HSE06 run on silicon-I, Zn_Si–Ge_Si center, charge -1, spin 1/2, about Cs symmetry, nucleus: Si with 4 Si at 2.35 to 2.36 Å, 5.97 Å from the atom with the most spin (remark: sensitive to the k-mesh; the isotropic part lacks core polarization) finished: ²⁹Si A-tensor principal component of least magnitude = -6.97 MHz, ²⁹Si A-tensor principal component of second-largest magnitude = -7.25 MHz, ²⁹Si principal hyperfine coupling constant of largest magnitude = -17.6 MHz
r2SCAN ΔSCF on r2SCAN+rVV10 geometries run on α-quartz SiO2(0001) with 9.7 geminal silanols per nm², surface O atom (bonded to Si, and to O of the adsorbate; 1.8 Å below the adsorbate-free surface's top heavy atom) beside adsorbed atomic O, coverage 0.70 per nm² (remark: its lab check passed, but had no case like this; at best metastable, as a reacted form is lower; a bond of the surface opens; less sure, as electrons probably drifted into a level that the hole pulls down) finished: O 1s binding energy (referenced to the vacuum level of the adsorbate-free surface, calibrated to one measured line) = 539.02 eV, ΔE_B(O 1s) relative to the substrate line = 1.01 eV, final-state term of ΔE_B(O 1s) relative to the substrate peak = -0.35 eV
r²SCAN run on cubic Laves phase SrPd2 (Fd-3m), r2SCAN structure finished: specific Sharvin conductance, (001) plane = 0.237 ×10¹⁵ S/m², specific Sharvin conductance, (110) plane = 0.236 ×10¹⁵ S/m², specific Sharvin conductance, (111) plane = 0.243 ×10¹⁵ S/m²
r2SCAN ΔSCF on HSE06 geometries run on Al2O3-covered GaN(0001), O atom (bonded to 3 Al at 1.68 to 1.98 Å; 2.6 Å from the defect's centre; 2.9 Å into the amorphous Al2O3 from the interface at the Ga face (0001) of GaN) at an O vacancy (charge +2; 4.8 Å into the amorphous Al2O3 from the interface at the Ga face (0001) of GaN) in a stack (remark: atoms' shifts narrowly missed their lab check; one small model of the interface; the glass has partly ordered; includes a wider rearrangement of the stack; not converged with the cell's size) finished: ΔE_B(O 1s) referenced to the average line position inside the a-Al2O3 layer without the defect = 0.65 eV
B3LYP-D4/C-PCM run on intermediate in the aqueous cleavage of the Si-O bond of Si(OSiH3)3-OH (a cluster model of SiO2) by OH⁻, 3 further explicit waters, etchant at 1 mol/L, associative path; at this point: adduct finished: Si–O distance to the leaving group = 1.698 Å
r²SCAN run on wurtzite gallium nitride, Si_Ga, charge +1, C3v symmetry, local vibrational mode: the 4th highest of 5, 2-fold degenerate, in a phonon gap finished: fraction of the mode's kinetic energy localized on the defect's Si atom = 0.42, fraction of the mode's kinetic energy on an N atom 1.78 Å from the defect's Si (largest fraction among 3 such atoms) = 0.09, KE(N)/KE(mode) for N at 1.78 Å from defect Si (2nd highest ratio of 3 such atoms) = 0.08, fraction of the mode's kinetic energy on an N atom 1.78 Å from the defect's Si (3rd largest fraction among 3 such atoms) = 0.08, fraction of the mode's kinetic energy on one N atom 1.79 Å from the defect Si atom = 0.04, fractional contribution of a nearby gallium atom to the kinetic energy of the mode (greater of 2 such contributions) = 0.03
transition-state theory on HSE06-D3(BJ)//r2SCAN+rVV10 run on (-111) face of β-ZrF4, ligand transfer F* + SiCl4 → Cl* + SiFCl3, which hands Cl to a top Zr atom (originally bonded to 6 F), simulation cell with a 1.80 nm² cross-section parallel to the surface (remark: r2SCAN+rVV10 missed its lab check on barriers) finished: base-10 logarithm of the forward rate per unoccupied site in s⁻¹, from the gas at 1 Torr, 150 °C = -5.8, base-10 logarithm of the forward rate per unoccupied site in s⁻¹, from the gas at 1 Torr, 250 °C = -4.6, base-10 logarithm of the forward rate per unoccupied site in s⁻¹, from the gas at 1 Torr, 350 °C = -3.8, log10(k/s⁻¹) from the adsorbed state at 150 °C = -1.1, log10(k/s⁻¹) from the adsorbed state at 250 °C = 1.3, log10(k/s⁻¹) from the adsorbed state at 350 °C = 2.8
r2SCAN+rVV10 run on O2 adsorbed on bare Ni(111), coverage 1.20 per nm², intact (remark: at best metastable, as a reacted form is lower in r2SCAN+rVV10) finished: shortest O_ads–Ni_surf bond distance = 1.82 Å, largest change in O-O bond length on adsorption = 0.249 Å
r²SCAN run on sapphire (alumina), H_i–v_O center, ground-state configuration in each charge state (remark: not checked against measurements) finished: lowest principal value of the force dipole tensor at defect charge q = -3, Fermi level at the top of the valence band (positive when it dilates the crystal) = 6.0 eV, elastic dipole tensor, middle principal component, q = -3, E_F at VBM, positive if the defect expands the lattice = 22.0 eV, largest eigenvalue of the defect force-dipole tensor at charge -3, with the Fermi level at the valence band edge (positive when the defect expands the lattice) = 49.9 eV
r2SCAN on r2SCAN+rVV10 geometries run on amorphous Si3N4 with 4.3 F and 4.3 NH per nm² (remark: one small patch, and a learned potential made the glass; the surface is metastable, as it has a lower form) finished: out-of-plane ε_∞ in the middle of a thin slab = 4.0
r2SCAN ΔSCF on r2SCAN+rVV10 geometries run on uncovered (0001) face of ruthenium, F atom (bonded to C; F-C 1.34 Å; one of 3 alike) of intact adsorbed hexafluoroacetylacetone (enol), 0.99 nm⁻² coverage (remark: its lab check passed, but had no case like this) finished: F 1s core-level binding energy relative to E_F (calibrated against one experimental peak) = 687.63 eV
r2SCAN+rVV10 run on otherwise clean 1 ML Ge/Si(001)-(2×1), reaction GeH2* → GeH* + H* (decomposition of an adsorbed fragment; the group's H moves to a surface Ge atom that is two bonds from its site) bridging the two atoms of one dimer (Ge and Ge), cell cross-section 2.36 nm² parallel to the surface (remark: a state with two lone dangling bonds may have a lower, spin-polarized form) finished: zero-point energy correction to the reaction energy = -0.01 eV
HSE06 ΔSCF on r2SCAN geometries run on BN (F-43m), Si on B's site next to a vacancy of N, charge -2, atom: B with 3 N at 1.57 to 1.62 Å and 1 Si at 1.94 Å, 1.9 Å from the defect (remark: such values missed their lab check, which had only other elements) finished: ΔBE(B 1s) vs. defect-free bulk = -3.76 eV
CCSD(T)//ωB97X-D3(BJ) run on the gas-phase dissociation Al(OSiH3) → Al + SiH3O (remark: not checked against measurements) finished: bond dissociation energy at 0 K = 5.99 eV
r2SCAN+rVV10 run on Si/Ce co-doped tetragonal HfO2 (P42/nmc) with 6.25% Si and 6.25% Ce on the cation sites, fully relaxed, single Hf28Si2Ce2O64 SQS (remark: the tetragonal cell is distorted, and is tetragonal only on average) finished: effective coordination number around O = 2.9, average bond length of O = 2.068 Å
TASK run on L12 HfIr3 (remark: not checked against measurements) finished: spin-summed Fermi surface area = 36.3 Å⁻², average carrier speed at the Fermi level = 6.65 ×10⁵ m/s, N(E_F) = 0.611 states/(eV atom)
HSE06 run on zincite (zinc oxide), vanadium dopant on a zinc site, charge +2, spin 1/2, about Cs symmetry, nucleus: Zn with 4 O at 1.93 to 2.09 Å, 3.31 Å from the atom with the most spin, mean of 2 alike (remark: the isotropic part lacks core polarization) finished: ⁶⁷Zn principal hyperfine coupling constant (smallest in magnitude) = 4.16 MHz, intermediate-magnitude principal value of the ⁶⁷Zn hyperfine tensor = 4.24 MHz, ⁶⁷Zn HFC tensor eigenvalue of greatest magnitude = 5.25 MHz
r2SCAN+rVV10 run on a-SiCN:H (39 at.% H, Si36N22C28H54), reaction Si-H + CH3OH → Si-OCH3 + H2 of one molecule with one Si-H bond, attack at Si bearing 1 H, 2 N and 1 C, leaving H attached to 1 Si, at one 1.49 Å bond selected for a low-energy TS (remark: this method missed its lab check on reaction energies; the glass is a bond-switching model) finished: ΔE_r (free gas + empty glass → reacted glass + free gaseous byproduct, < 0 if favorable) = -1.13 eV
B2GP-PLYP-D3(BJ)//ωB97X-D3(BJ) run on the gas-phase dissociation As(CF3)2 → As(CF3) + CF3 (remark: not checked against measurements) finished: bond dissociation energy at 0 K = 2.38 eV
ωB97M-V/SMD//B3LYP-D4 with no outer waters run on ligand-exchange reaction [Ag(NH3)(H2O)3]⁺ + NH3 → [Ag(NH3)2]⁺ + 3 H2O in aqueous solution (remark: this method missed its lab check; the method's mean absolute error on like measurements is 8.1 log units) finished: log₁₀ K_bind (25 °C) = 9.1, standard Gibbs free energy change for the reaction at 25 °C = -51.8 kJ mol⁻¹
ωB97M-V//ωB97X-D3(BJ) run on cleavage of an isolated P(NH2)⁺ ion into NH2⁺ and a neutral phosphorus atom (remark: not checked against measurements) finished: dissociation energy at 0 K = 6.96 eV
a collision-limit estimate on ωB97M-V//PBE0-D3(BJ) with Lindemann falloff run on gas-phase reaction SiBrI3 → SiBrI2 + I (remark: not checked against measurements) finished: log10 of the upper limit to the rate constant in s⁻¹ at 300 °C in 100 Pa of N2 = -8.9
CCSD(T)//ωB97X-D3(BJ) run on the gas-phase protolysis NbI5 + HCl → NbClI4 + HI (remark: the same calculation in ωB97M-V missed its lab check on transition metals' reaction enthalpies) finished: enthalpy change of the reaction at 298 K = -1.0 kJ mol⁻¹
HSE06-D3(BJ)//r2SCAN+rVV10 run on otherwise H-covered Ge(001)-2×1, reaction SiH2I2(g) → SiH2I* + I* (dissociative adsorption) at the two atoms of one dimer (bare Ge and bare Ge), 2.56 nm² cell (remark: r2SCAN+rVV10 missed its lab check on barriers) finished: activation energy from the adsorbed state = 0.19 eV, ΔE‡ measured from the infinitely separated reactants = -0.74 eV, reverse activation energy = 1.71 eV, overall activation energy, largest rise from any state to a later one = 0.19 eV